Crystal; Symmetry; Case; Functional; Remark; Result
CuAg4; I4/m, #87; -; OFR2; doubtful: it includes the strain energy of another functional's geometry; ΔEf 0.07 eV/atom
Al2IrLa; R3m, #160; -; hybrid DFT (HSE06); -; density of electronic states g(E) within roughly 0.4 eV on either side of the Fermi level 0.580 states/eV per atom
PdPt3 (0001); P6_3/mmc, #194; 9.3 Å film; HISS; doubtful; density of electronic states g(E) within roughly 0.2 eV on either side of the Fermi level 0.816 states/eV per atom
NiGeO3 (11-20); R-3, #148; 7.4 Å film; DFT (r2SCAN); -; surface energy γ 1.64 J m⁻²
CaMnIrO4; P2/m; -; DFT (r2SCAN); -; "density of electronic states g(E) within roughly 0.4 eV on either side of the Fermi level 0.155 states/eV per atom; spin polarization near the Fermi level 69.80 %; maximum local spin moment 3.465 Bohr magnetons"
Co2NiPd; Pmm2; -; PBEsol+DMFT; -; "largest persistent d-electron local moment in the paramagnet 1.262 Bohr magnetons; largest instantaneous d-shell magnetic moment 1.767 Bohr magnetons; quasiparticle mass enhancement 2.965"
YRh4Ga2Al; R-3m; neutral Rh vacancy (11-fold site), 32-atom cell, from the pure elements; hybrid DFT (HSE06); doubtful: it includes the strain energy of another functional's geometry; formation energy 1.47 eV
BiScBa2O6; Fm-3m, #225; Hf atom occupying a Bi lattice site (Hf_Bi), 1 in 4; DFT-PBEsol; -; substitution energy E_sub -6.30 eV
YMoN3; Ama2; (100) surface, 11.2 Å film; hybrid DFT (HSE06); -; calculated electronic band gap 2.52 eV
Al6Cu3Ni2Pt; I4mm, #107; In atom occupying an Al lattice site (In_Al) (next to 6 Al, 2 Cu, 4 Ni and 2 Pt), 4.17% In; DFT (LDA); -; density of electronic states g(E) within roughly 0.4 eV on either side of the Fermi level 0.280 states/eV per atom
Mo4C3 (11-20); R3m, #160; 6.0 Å film; r²SCAN+SOC; -; E_vac − EF 4.24 eV
NaAuGe; Imm2; neutral Na vacancy (site 2 of 2), 24-atom cell; DFT (r2SCAN); -; density of electronic states g(E) within roughly 0.4 eV on either side of the Fermi level 0.327 states/eV per atom
potassium metaantimonate; Fd-3m, #227; As atom occupying a Sb lattice site (As_Sb), 1 in 8; DFT (r2SCAN); -; "lattice parameter along the a axis 10.42 Å; ⟨dNN⟩ (dopant site, 6-fold coordination) 1.875 Å; lattice volume change on a per-atom basis -2.183 %"
Y4Se3S; Pm-3m; La substituting for Y (next to 6 Se), 1 in 16; DFT (r2SCAN); doubtful: the average over energy may be far from the value at the Fermi level itself, and can even change the other way; density of electronic states g(E) within roughly 0.4 eV on either side of the Fermi level 0.494 states/eV per atom
InCu2O4; I4_1/a, #88; neutral In vacancy (V_In), 28-atom cell; DFT (r2SCAN); -; "density of electronic states g(E) within roughly 0.4 eV on either side of the Fermi level 0.251 states/eV per atom; total magnetization of the cell 0.000 Bohr magnetons; maximum local spin moment 0.000 Bohr magnetons"
CuHg2BSe4; I-4; -; PBEsol+D3; -; calculated energy separation between the highest filled and lowest empty states 0.000 eV
InScS2; R-3m, #166; Cd atom occupying an In lattice site (Cd_In), 1 in 7; DFT (r2SCAN); doubtful; "total magnetization of the cell 0.480 Bohr magnetons; maximum local spin moment 0.134 Bohr magnetons"
MoSc2MgO6; R3, #146; neutral Mg on the Sc site (Mg_Sc) (site 1 of 2), 40-atom cell, from the pure elements; TM; doubtful: it includes the strain energy of another functional's geometry; formation energy 2.37 eV
PtBaSi3 (100); I4mm, #107; 4.4 Å film; PET-OMAD-S (machine-learned potential); -; surface energy γ 0.84 J m⁻²
RhMo2V3; P4/mmm, #123; -; PET-OMat-S (machine-learned potential); -; ΔEf -0.19 eV/atom
Cs2MnCl6; Fm-3m; (110) surface, 10.7 Å film; hybrid DFT (HSE06); -; magnetic moment 0.33 μB/atom
rock-salt AgCl; Fm-3m; Te substituting for Cl, 3.7% Te; DFT (LDA); doubtful; "total magnetization of the cell 0.922 Bohr magnetons; maximum local spin moment 0.131 Bohr magnetons"
B2 ruthenium aluminide; Pm-3m, #221; Mo atom occupying a Ru lattice site (Mo_Ru), 1 in 16; DFT-PBEsol; -; density of electronic states g(E) within roughly 0.4 eV on either side of the Fermi level 0.653 states/eV per atom
laurionite-type HPbOI (010); -; 4.2 Å film; sX-LDA; -; calculated electronic band gap 3.06 eV
In2Ga2BAs5; I-4m2; (100) surface, 4.0 Å film; HISS; doubtful: it includes the strain energy of another functional's geometry; surface energy γ 0.50 J m⁻²
Cd3Mg2Se2Te3; Imm2, #44; neutral Te vacancy (V_Te) (next to 4 Mg), 30-atom cell; MS1; -; "calculated maximum bandgap in the neighbourhood of the Fermi energy 1.087 eV; calculated energy separation between the highest filled and lowest empty states 1.087 eV"
PdPtTeSe3; Pc, #7; -; DFT-PBEsol; -; volume 22.0 Å^3/atom
SrAs2O6 (10-11); P6_3/mcm, #193; 5.9 Å film; HSE03; -; EA 3.31 eV
AuPtCaSr (110); F-43m, #216; 5.1 Å film; DFT-PBEsol; doubtful; E_vac − EF 2.46 eV
Zr7TaC4N4; Pm; -; HSEsol; -; density of electronic states g(E) within roughly 0.4 eV on either side of the Fermi level 0.235 states/eV per atom
Al2RhW; Cmmm, #65; -; PET-OMat-S (machine-learned potential); doubtful: it relaxed to a cell whose proportions differ from the given one's by over 8%; B0 187 GPa
Co5TaTi4 (101); P4/mmm, #123; 11.4 Å film; BEEF-vdW; -; magnetic moment 0.48 μB/atom